Interstitial H next to interstitial H in monoclinic ZrO2 [P21/c] (charge -1, spin 1/2, about C1 symmetry, nucleus: Zr with 7 O at 2.04 to 2.31 Å, 4.01 Å from the atom with the most spin) was studied in DD-PBE0 on HSE06 geometries (remark: hardly checked against measurements for such a metal; this charge is never the stable one; the orbital term is left out, and may be large; the isotropic part lacks core polarization), where its Zr-91 spin-dipolar hyperfine constant A$_{dip}$ (A∥ = A$_{iso}$ + 2A_dip) equals 0.76 MHz.